With r2SCAN, we obtain for tetragonal LaAl$_2$Sb (No. 123) (remark: doubtful) a mean magnitude of the group velocity on the Fermi surface of 6.481 10⁵ m/s.
Calculations on BeGeSb2 (I-42d) with PBEsol yield a formation energy of 0.07 eV atom⁻¹.
Calculations on triclinic Tl$_3$Ga$_3$SeS$_2$Te$_3$ (No. 1) with revPBE0 yield a computed band-gap energy of 1.40 eV.
With rev-vdW-DF2, we obtain for hexagonal Mg$_3$CuGa$_2$Al$_3$ (No. 189) a formation energy of -0.17 eV atom⁻¹.
Calculations on orthorhombic TaAu$_5$ (No. 65) with HSE06 (remark: without LO-TO splitting) yield a top zone-centre optical mode of 143 cm-1.
With r2SCAN, we obtain for orthorhombic Ca$_2$BiSb$_2$ (No. 71) ((100) in-plane biaxial strain of +1.2%) a lowest q = 0 optical phonon frequency ν$_{opt}$ (minus sign if imaginary) of 57.59 cm-1.
With r2SCAN-L, we obtain for tetragonal SnAgSb (No. 129) an electronic density of states near the Fermi level (within about 0.2 eV) of 0.331 states/eV per atom.
Calculations on tetragonal KAlS$_2$ (No. 122) with r2SCAN+rVV10 yield a formation energy of -1.53 eV atom⁻¹.